{"compound": "Cu2O(100) with bridging OH at an areal density of 5.6/nm², standing in for copper's native oxide", "system": "H2O adsorbed on a full inhibitor layer of butanethiol (bound by BuSH + OH* → C4H9S* + H2O; 5.6 per nm²), cell footprint 1.43 nm²", "method": "transition-state theory on ωB97M-V//r²SCAN+rVV10", "remark": "r2SCAN+rVV10 missed its lab check on layers' densities and losses", "Arrhenius activation energy of molecular desorption (250 °C) [eV]": 0.03, "log10 of the rate constant of molecular desorption in s⁻¹ (150 °C)": 12.7, "log10 of the rate constant of molecular desorption in s⁻¹ (250 °C)": 12.8, "log10 of the rate constant of molecular desorption in s⁻¹ (350 °C)": 12.8, "log10 of the rate constant of molecular desorption in s⁻¹ (450 °C)": 12.8}
{"compound": "[Ga(NH3)4(H2O)2]3+ (solvent: water)", "system": "octahedral coordination, spin singlet", "method": "ωB97M-V/SMD//B3LYP-D4 with 12 explicit outer waters", "total intrinsic atomic orbital charge on the outer waters [e]": 0.48}
{"compound": "TiO2 with a rutile-type crystal structure", "system": "(111) film coherently strained to MoO2, space group C2/c, ideal rutile axes with a ≤ b", "method": "r²SCAN+rVV10", "remark": "this method missed its lab check; r2SCAN+rVV10 missed a lab check of how strain shifts anatase's soft mode; undoped rutile TiO2 comes out much too soft", "soft-mode frequency along a [cm-1]": 122, "soft-mode frequency along b [cm-1]": 122, "soft-mode frequency along c [cm-1]": 100, "soft-mode share of the ionic permittivity along a": 0.20, "soft-mode share of the ionic permittivity along b": 0.20, "soft-mode share of the ionic permittivity along c": 0.33}
{"compound": "an isolated pair of neutral O and Zn atoms", "system": "lowest electronic state found, head-on collision, by centre-of-mass energy", "method": "scalar-relativistic CCSD(T)", "remark": "not checked against measurements", "distance of closest approach (at 1000 eV) [Å]": 0.3898, "distance of closest approach (at 3000 eV) [Å]": 0.2463}
{"compound": "gaseous MoCp2(OH)", "system": "name: bis(cyclopentadienyl)(hydroxo)molybdenum", "method": "r²SCAN-D4//ωB97X-D3(BJ)", "remark": "not checked against measurements", "vertical ionization energy [eV]": 5.71, "adiabatic ionization energy [eV]": 5.61, "adiabatic electron affinity [eV]": 0.70, "anion vertical detachment energy [eV]": 0.95}
{"compound": "anatase titanium dioxide", "space_group": "I4_1/amd, #141", "system": "aluminum in an interstitial position, μ_i = μ_i(pure element) for every species", "method": "DFT-HSE06", "remark": "a lower state may be missing; not checked against measurements", "formation energy with Fermi level in mid gap [eV]": -7.31, "most stable charge with Fermi level in mid gap [e]": 3, "formation energy with Fermi level at valence band top (charge +3) [eV]": -12.84}
{"compound": "otherwise clean Ge(001)-(2×1) surface", "system": "reaction GeH3* → GeH2* + H* (decomposition of an adsorbed fragment; the group's H moves to a surface Ge atom that is bonded to its site, and its Ge atom bonds to a surface Ge atom that is bonded to its site) at neighbouring atoms of two dimers in one row (Ge-GeH3 and Ge-H), cell cross-section 2.56 nm² parallel to the surface", "method": "RPBE//r²SCAN+rVV10", "remark": "not checked against measurements", "reaction energy (to the product, at the best site found) [eV]": -0.12}
{"compound": "bare W(110)", "system": "reaction ZrCl4 → ZrCl3* + Cl* at a full inhibitor layer of butanethiol (bound by BuSH → C4H9* + S* + ½ H2; 2.7 per nm²), 1.48 nm² cell", "method": "r²SCAN+rVV10", "remark": "the inhibitors move aside, over an unknown barrier", "reacting Zr-Cl distance at the transition state [Å]": 3.07, "reacting Zr-W distance at the transition state [Å]": 3.12, "reacting Cl-W distance at the transition state [Å]": 2.49}
{"compound": "gas-phase reaction AlCl2Br → AlCl2 + Br", "method": "PBE0-D3(BJ)", "remark": "not checked against measurements", "bond dissociation enthalpy at 298 K [kJ/mol]": 401.5, "reaction entropy at 298 K and 1 bar [J/(mol K)]": 131}
{"compound": "tantalum arsenide", "space_group": "I4_1md, #109", "system": "substrate-free layer, 0.45 nm thick, parallel to the (112) plane, 4-atomic-layer slab, asymmetrically terminated, topmost layer Ta, 300 K, J ∥ [11-1]", "method": "PBEsol on rescaled r²SCAN geometries", "remark": "not checked against measurements", "ballistic conductance per width (Fermi level shifted by -0.2 eV) [G₀/nm]": 3.18, "ballistic conductance per width (Fermi level shifted by -0.1 eV) [G₀/nm]": 1.34, "ballistic conductance per width (Fermi level shifted by +0.1 eV) [G₀/nm]": 1.26, "ballistic conductance per width (Fermi level shifted by +0.2 eV) [G₀/nm]": 2.33}
{"compound": "free pair of neutral bromine and osmium atoms", "system": "lowest-lying state found, unrestricted orbitals", "method": "scalar-relativistic r²SCAN", "net number of unpaired spins (0.8 Å apart)": 1, "net number of unpaired spins (0.9 Å apart)": 1, "net number of unpaired spins (1 Å apart)": 3, "net number of unpaired spins (1.1 Å apart)": 1, "net number of unpaired spins (1.2 Å apart)": 1, "net number of unpaired spins (1.3 Å apart)": 1}
{"compound": "InAs (F-43m) with 6.25% of the In atoms replaced by Ga (1.1×10²¹ cm⁻³)", "system": "ordered neutral dopants, r2SCAN+rVV10 lattice parameters of the pristine host, spin-orbit coupling neglected", "method": "LAK on r²SCAN geometries", "remark": "the same calculation in HSE06 missed its lab check", "calculated change in the band gap on doping (between the host-like band edges) [eV]": -0.057}
{"compound": "P substitutional at the Se site of freestanding single-layer 1T-HfSe2", "method": "r²SCAN+rVV10", "most stable charge with Fermi level in mid gap [e]": -1}
{"compound": "gas-phase protolysis Pt(CH3)3Cp + HCOOH → Pt(HCOO)(CH3)2Cp + CH4", "method": "PBE0-D3(BJ)//ωB97X-D3(BJ)", "remark": "the same calculation in ωB97M-V missed its lab check on transition metals' reaction enthalpies", "reaction enthalpy at 298 K [kJ/mol]": -23.8}
{"compound": "B-tantalum pentoxide", "system": "silicon substituting for oxygen, Wyckoff position 4e, coordinated by 2 Ta at 1.91 Å on average", "method": "DD-RSH-CAM", "remark": "a lower state may be missing", "highest stable charge [e]": 6}
{"compound": "bond-breaking step that turns adsorbed AlH(CH3)2Cl into adsorbed Al(CH3)2Cl plus hydrogen adatom on Al/Co-terminated CoAl(110)", "method": "harmonic transition-state theory on optB88-vdW//rev-vdW-DF2", "remark": "the same calculation in rev-vdW-DF2 missed its lab check on barriers; the barrier may be too low, as DFT didn't follow the whole path", "log10 of the forward rate constant in s⁻¹ (200 °C)": 8.6, "log10 of the forward rate constant in s⁻¹ (300 °C)": 9.2, "log10 of the forward rate constant in s⁻¹ (400 °C)": 9.6, "log10 of the backward rate constant in s⁻¹ (300 °C, per site at unit coverages)": 6.3}
{"compound": "gas-phase dissociation InMe(SiMe3)⁻ → InMe⁻ + SiMe3", "method": "ωB97M-V//ωB97X-D3(BJ)", "remark": "not checked against measurements", "dissociation energy at 0 K [eV]": 2.34}
{"compound": "tungstenite (tungsten disulfide)", "space_group": "P6_3/mmc, #194", "system": "chlorine substituting for sulfur adjacent to nitrogen substituting for sulfur, 2H polytype, at the measured lattice, charge 0, C3v symmetry, atom: the defect's N, with 3 W as neighbours", "method": "DFT-r2SCAN", "on-site force constant (stiffest axis, with all other atoms held) [eV/Å²]": 19.8, "on-site force constant (middle axis, with all other atoms held) [eV/Å²]": 19.4, "on-site force constant (softest axis, with all other atoms held) [eV/Å²]": 16.0}
{"compound": "amorphous In-Ga-Zn oxide (In:Ga:Zn = 1:2:1)", "system": "O atom (bonded to 2 In and 2 Zn at 2.05 to 2.19 Å), defect-free, quenched sample 4", "method": "r²SCAN with semicore states", "remark": "such values missed their lab check; a learned potential made the glass; the sign means little, as η is near 1", "quadrupole coupling C_Q of ¹⁷O [MHz]": -1.97}
{"compound": "Ag", "space_group": "Fm-3m", "system": "free-standing 0.78 nm diameter [110] nanowire, 8 atoms per repeat", "method": "RPBE on rescaled r²SCAN geometries", "remark": "this method missed its lab check on elements' work functions", "work function [eV]": 4.16}
{"compound": "reaction RhCp(CO)2* → RhCp(CO)* + CO* on Al/Rh-terminated RhAl(110)", "method": "harmonic transition-state theory on optB88-vdW//rev-vdW-DF2", "remark": "the same calculation in rev-vdW-DF2 missed its lab check on barriers", "log10 of the forward rate constant in s⁻¹ (200 °C)": 10.4, "log10 of the forward rate constant in s⁻¹ (300 °C)": 10.9, "log10 of the forward rate constant in s⁻¹ (400 °C)": 11.2, "log10 of the backward rate constant in s⁻¹ (300 °C, per site at unit coverages)": 3.9, "log10 of the reaction probability per collision from the gas (300 °C)": 0.0}
{"compound": "In-Zn-O in the amorphous phase (In:Zn at. ratio 1:5)", "system": "Zn atom (bonded to 5 O; 2.89 Å from the defect) at interstitial H (charge -1; as a hydroxyl; nearest metals Zn at 2.3 Å, Zn at 2.3 Å, Zn at 2.6 Å, Zn at 2.7 Å and Zn at 2.9 Å)", "method": "LAK on r²SCAN geometries", "remark": "such values missed their lab check; a learned potential made the glass; it may ionize in a larger cell; metals trap two of the electrons, and in HSE06 such forms are almost never as stable as charge +1", "quadrupole coupling C_Q of ⁶⁷Zn [MHz]": -20.1}
{"compound": "indium gallium zinc oxide", "space_group": "R3m, #160", "system": "tin substituting for zinc", "method": "r²SCAN with HSE06 band edges + a hydrogenic model with r²SCAN's band mass", "remark": "the host's gap may be too narrow", "transition level above valence band (+2/+1) [eV]": 2.92, "transition level below conduction band (+2/+1) [eV]": 0.11, "transition level above valence band (+1/0) [eV]": 3.00, "transition level below conduction band (+1/0) [eV]": 0.03}
{"compound": "As substituting for one Al atom at a depth of 4.2 Å in Al/Ru-terminated RuAl(110)", "method": "rev-vdW-DF2", "height of As above the clean surface's top atoms [Å]": -4.22, "displacement of As from the lattice site [Å]": 0.01, "distance from As to the nearest Ru [Å]": 2.53, "distance from As to the nearest Al [Å]": 3.05, "Bader charge of As [e]": 0.01, "largest displacement of a host atom [Å]": 0.08}